Task: estimate the LAK on r2SCAN geometries result for an In atom (bonded to 6 O; to 5 O without the defect; 3.85 Å from the defect) at an O vacancy with one H 2.9 Å away (charge -1; as H on metal; the missing O was bonded to 2 Ga and 1 Zn; the metals nearest to the vacant site are In at 2.1 Å, In at 2.1 Å, Zn at 2.2 Å, Zn at 3.3 Å and Ga at 3.4 Å) in In-Ga-Zn oxide (amorphous, 2:1:2 metal atomic ratio) (remark: such values missed their lab check, which had only other elements; a learned potential made the glass; it may ionize in a larger cell; metals trap two of the electrons, and in HSE06 such forms are almost never as stable as charge +1; includes a lasting rearrangement of the glass).
Answer: ¹¹⁵In NQCC (C_Q) -112 MHz

Q: What does rev-vdW-DF2//r2SCAN+rVV10 give for the etch step Cl2(g) → Cl (on a further Ge) + Cl (on a further Ge), with the surface's Ge-Ge and Ge-Ge parted, and Ge-F formed (the first reaction of Cl2 near the Ge-Ge back bond of (*Ge)GeF3; once the site has reacted with 2 F2) on Ge(111), with one F on each top Ge atom (1.25 nm² cell) (remark: r2SCAN+rVV10 missed its lab check on barriers; a ligand bridges two atoms, which the equation doesn't show; an adsorbed atom starts beneath the surface; another bond may react more easily)?
A: The reverse activation energy is 1.77 eV.

Task: estimate the HSE06-D3(BJ)//r2SCAN+rVV10 result for the reaction SiH3* → SiH2* + H* (decomposition of an adsorbed fragment; the group's H moves to a surface Si atom that is two bonds from its site) at the two atoms of one dimer (Si-SiH3 and Si-H) on otherwise clean Si(001)-2×1, strained by +3.0% in its plane (2.51 nm² cell) (remark: r2SCAN+rVV10 missed its lab check on barriers; a bare dimer is flat rather than buckled in some state; a spin crossing wasn't calculated; on this stretched face a flat dimer may be lower).
Answer: forward activation energy, maximum minimum-to-transition-state rise 0.99 eV

Q: What does r2SCAN+rVV10 give for antipolar o-ZrO2 (Pbca) with 6.25% Ga cation substitution compensated by 1.56% vacancies on the O sublattice (clamped to the polar phase's (111) plane at -3% biaxial strain, in its own lowest orientation, one quasi-random Zr30Ga2O63 cell) (remark: not checked against measurements)?
A: The calculated band gap Eg (counting any defect levels) is 3.78 eV.